DFT results

1. gas-phase reaction TaF2Cl3 → TaFCl3 + F: a collision-limit estimate on CCSD(T)//PBE0-D3(BJ) (remark: not checked against measurements) upper-limit estimate of log10(k$_{∞}$ / s⁻¹) at T = 200 °C -41.6, upper-limit estimate of log10(k$_{∞}$ / s⁻¹) at T = 300 °C -31.1, upper-limit estimate of log10(k$_{∞}$ / s⁻¹) at T = 400 °C -23.8
2. gas-phase reaction [Nb(OH)5]2 → 2 Nb(OH)5: a collision-limit estimate on r2SCAN-D4//PBE0-D3(BJ) (remark: not checked against measurements) upper-limit estimate of log10(k$_{∞}$ / s⁻¹) at T = 200 °C 6.9, upper-limit estimate of log10(k$_{∞}$ / s⁻¹) at T = 300 °C 9.4, upper-limit estimate of log10(k$_{∞}$ / s⁻¹) at T = 400 °C 11.2
3. gas-phase reaction SiMe3(CF3) → SiMe3 + CF3: a collision-limit estimate on PBE0-D3(BJ) (remark: not checked against measurements) upper-limit estimate of log10(k$_{∞}$ / s⁻¹) at T = 200 °C -20.9, upper-limit estimate of log10(k$_{∞}$ / s⁻¹) at T = 300 °C -13.9, upper-limit estimate of log10(k$_{∞}$ / s⁻¹) at T = 400 °C -8.9
4. gas-phase reaction BCl2(NEt2) → BCl(NEt2) + Cl: a collision-limit estimate on CCSD(T)//PBE0-D3(BJ) (remark: not checked against measurements) upper-limit estimate of log10(k$_{∞}$ / s⁻¹) at T = 200 °C -37.2, upper-limit estimate of log10(k$_{∞}$ / s⁻¹) at T = 300 °C -27.6, upper-limit estimate of log10(k$_{∞}$ / s⁻¹) at T = 400 °C -20.9
5. gas-phase reaction WO2Et2 → WO2Et + Et: a collision-limit estimate on CCSD(T)//PBE0-D3(BJ) (remark: not checked against measurements) upper-limit estimate of log10(k$_{∞}$ / s⁻¹) at T = 200 °C -14.8, upper-limit estimate of log10(k$_{∞}$ / s⁻¹) at T = 300 °C -8.8, upper-limit estimate of log10(k$_{∞}$ / s⁻¹) at T = 400 °C -4.6
6. gas-phase reaction SnH3(OMe) → SnH2(OMe) + H: a collision-limit estimate on r2SCAN-D4//PBE0-D3(BJ) (remark: not checked against measurements) upper-limit estimate of log10(k$_{∞}$ / s⁻¹) at T = 200 °C -15.6, upper-limit estimate of log10(k$_{∞}$ / s⁻¹) at T = 300 °C -9.9, upper-limit estimate of log10(k$_{∞}$ / s⁻¹) at T = 400 °C -5.9
7. gas-phase reaction Fe(PF3)3 → Fe(PF3)2 + PF3: a collision-limit estimate on PBE0-D3(BJ) (remark: not checked against measurements) upper-limit estimate of log10(k$_{∞}$ / s⁻¹) at T = 200 °C 2.0, upper-limit estimate of log10(k$_{∞}$ / s⁻¹) at T = 300 °C 5.0, upper-limit estimate of log10(k$_{∞}$ / s⁻¹) at T = 400 °C 7.2
8. gas-phase reaction ScEtCl2 → ScCl2 + Et: a collision-limit estimate on ωB97M(2)//PBE0-D3(BJ) (remark: not checked against measurements) upper-limit estimate of log10(k$_{∞}$ / s⁻¹) at T = 200 °C -11.7, upper-limit estimate of log10(k$_{∞}$ / s⁻¹) at T = 300 °C -6.3, upper-limit estimate of log10(k$_{∞}$ / s⁻¹) at T = 400 °C -2.6
9. gas-phase reaction ZnMe2(PMe3) → ZnMe2 + PMe3: a collision-limit estimate on r2SCAN-D4//PBE0-D3(BJ) (remark: not checked against measurements; at the collision or kT/h limit) upper-limit estimate of log10(k$_{∞}$ / s⁻¹) at T = 200 °C 13.0
10. the gas-phase reaction MoCl5(NHMe2) → MoCl5 + HNMe2: a collision-limit estimate on ωB97M(2)//PBE0-D3(BJ) (remark: not checked against measurements) upper-limit estimate of log10(k$_{∞}$ / s⁻¹) at T = 200 °C 5.3, upper-limit estimate of log10(k$_{∞}$ / s⁻¹) at T = 300 °C 7.7, upper-limit estimate of log10(k$_{∞}$ / s⁻¹) at T = 400 °C 9.3
11. gas-phase reaction CrO → Cr + O: a collision-limit estimate on ωB97M-V//PBE0-D3(BJ) (remark: not checked against measurements; unsure, as CCSD(T) disagrees) upper-limit estimate of log10(k$_{∞}$ / s⁻¹) at T = 200 °C -29.9, upper-limit estimate of log10(k$_{∞}$ / s⁻¹) at T = 300 °C -22.1, upper-limit estimate of log10(k$_{∞}$ / s⁻¹) at T = 400 °C -16.5
12. gas-phase reaction TaF4(NEt2) → TaF3(NEt2) + F: a collision-limit estimate on PBE0-D3(BJ) (remark: not checked against measurements) upper-limit estimate of log10(k$_{∞}$ / s⁻¹) at T = 200 °C -45.0, upper-limit estimate of log10(k$_{∞}$ / s⁻¹) at T = 300 °C -34.0, upper-limit estimate of log10(k$_{∞}$ / s⁻¹) at T = 400 °C -26.3
13. gas-phase reaction ZnCl(NMe2) → ZnCl + NMe2: a collision-limit estimate on ωB97M(2)//PBE0-D3(BJ) (remark: not checked against measurements) upper-limit estimate of log10(k$_{∞}$ / s⁻¹) at T = 200 °C -13.0, upper-limit estimate of log10(k$_{∞}$ / s⁻¹) at T = 300 °C -7.5, upper-limit estimate of log10(k$_{∞}$ / s⁻¹) at T = 400 °C -3.6
14. gas-phase reaction Mo(CO)5 → Mo(CO)4 + CO: a collision-limit estimate on CCSD(T)//PBE0-D3(BJ) (remark: not checked against measurements) upper-limit estimate of log10(k$_{∞}$ / s⁻¹) at T = 200 °C 1.6, upper-limit estimate of log10(k$_{∞}$ / s⁻¹) at T = 300 °C 4.5, upper-limit estimate of log10(k$_{∞}$ / s⁻¹) at T = 400 °C 6.5
15. gas-phase reaction ZnBr2 → ZnBr + Br: a collision-limit estimate on r2SCAN-D4//PBE0-D3(BJ) (remark: not checked against measurements) upper-limit estimate of log10(k$_{∞}$ / s⁻¹) at T = 200 °C -24.0, upper-limit estimate of log10(k$_{∞}$ / s⁻¹) at T = 300 °C -16.8, upper-limit estimate of log10(k$_{∞}$ / s⁻¹) at T = 400 °C -11.8
16. gas-phase reaction [AlCl2(OAc)]2 → 2 AlCl2(OAc): a collision-limit estimate on ωB97M(2)//PBE0-D3(BJ) (remark: not checked against measurements) upper-limit estimate of log10(k$_{∞}$ / s⁻¹) at T = 200 °C 4.2, upper-limit estimate of log10(k$_{∞}$ / s⁻¹) at T = 300 °C 6.9, upper-limit estimate of log10(k$_{∞}$ / s⁻¹) at T = 400 °C 8.9